We ran r²SCAN on an O atom (bonded to 1 Ga and 2 Zn; 2.92 Å from the defect) at interstitial H (charge +1; as a hydroxyl; nearest metals Zn at 2.4 Å, Ga at 2.5 Å, Zn at 2.7 Å, Zn at 3.3 Å and Zn at 3.3 Å) in a-InGaZnO4 at a low density of 4.75 g/cm³ (remark: such values missed their lab check; a learned potential made the glass; includes a lasting rearrangement of the glass) and found that its ¹⁷O NMR quadrupolar coupling parameter C_Q is 5.79 MHz and its asymmetry parameter η of the electric field gradient tensor is 0.53.

When H_i-F_O in baddeleyite-type hafnia (O site surrounded by 3 Hf atoms averaging 2.08 Å away, m_tot(q = 0) = 0 μB, m_tot(q = -1) = 1 μB) is calculated with HSE06 (remark: one charge is never the lowest (negative U); such energies were too low in their lab check), the E_abs for electron photoemission to the conduction band from q = -1 (vertical) is 1.09 eV.

When the reaction Ge2H6(g) → Ge2H5* + H* (dissociative adsorption) at neighbouring atoms of two dimers in one row (bare Si and bare Si) on otherwise H-saturated Si(001)(2×1) (slab model with a 2.36 nm² lateral cell) is calculated with HSE06-D3(BJ)//r²SCAN+rVV10 (remark: not checked against measurements), the adsorption energy before reaction (negative if bound) is -0.65 eV and the E_rxn (product vs. separated reactants) is -2.92 eV.

When the Ru(PF2)(PF3)* fragmentation step giving Ru(PF2)* + PF3* on an Ru(0001) slab is calculated with optB88-vdW//rev-vdW-DF2 (remark: the same calculation in rev-vdW-DF2 missed its lab check), the barrier height from the adsorbed reactant to the transition state is 0.27 eV.

We ran r²SCAN on the Fe_Si defect in quartz (silica) (No. 154) (total spin moment of 3 μB in the +1 charge state and 4 μB in the 0 charge state) (remark: this method missed its lab check) and found that its ε(+1/0) − Ev is 0.38 eV and its Ec − ε(+1/0) is 6.23 eV.

We ran DD-RSH-CAM on the B_Zr defect in tetragonal zirconium dioxide (remark: this method missed its lab check) and found that its ε(+3/−1) − Ev is 2.33 eV and its Ec − ε(+3/−1) is 4.33 eV.

When an interstitial O atom at the 48.9° asymmetric Σ51 grain boundary (1 -4 0)/(-10 -2 7) of bcc Mo (site ranked 1 of 121 by stability with a machine-learned interatomic potential (1 = most stable), 0.81 solute atoms/nm²) is calculated with r²SCAN, the nearest-neighbor O-Mo distance (shortest) is 2.10 Å, the q_Bader(O solute) is -1.24 e and the Voronoi atomic volume at the oxygen solute is 12.4 Å3.

When a C atom (bonded to H, O and 2 C) of intact adsorbed AlMe2(OiPr) on β-Si3N4(0001) with 6.0 NH2 and 6.0 NH per nm² (coverage 0.67 per nm²) is calculated with PBEsol ΔSCF on r²SCAN+rVV10 geometries (remark: its lab check passed, but had no case like this), the C 1s XPS binding energy referred to the vacuum level of the surface before adsorption and calibrated to a single measured peak is 290.15 eV.

When the F_i defect in 4H-silicon carbide (4H polytype, charge -1, atom: C with 4 Si at 1.84 to 1.94 Å and 1 F at 2.29 Å, 2.3 Å from the defect) is calculated with r²SCAN, the ground-state q_Bader(C) is -2.70 e and the Bader charge difference Δq of C (defective minus pristine crystal) is 0.03 e.

When Bi at the fcc Au Σ9 (221)[1-10] symmetric tilt GB (0.77 nm² per solute atom) is calculated with RPBE (remark: the same calculation in r2SCAN missed its lab check), the min E_seg vs. substitutional solute in bulk Au (E_seg < 0: segregation favored) is -0.38 eV.

When Mo(CO)6 adsorbed on a full inhibitor layer of trichloro(propyl)silane (bound by Si(nPr)Cl3 → SiC3H7* + 3 Cl*; 1.3 per nm²) on clean tungsten (110) surface (1.48 nm² of surface per supercell) is calculated with r²SCAN+rVV10 (remark: not checked against measurements; the adsorbed molecule has taken so much charge that it has all but reacted; the inhibitors move aside, over an unknown barrier), the E_ads of the molecule (negative = bound) is -3.51 eV.

We ran r²SCAN+rVV10 on TaI5 adsorbed on hydroxylated α-Al2O3(0001), with 15.3 bridging OH per nm² (coverage 0.73 per nm², intact) (remark: not checked against measurements; a bond of the surface opens) and found that its ΔE_ads (negative means binding) is -1.53 eV.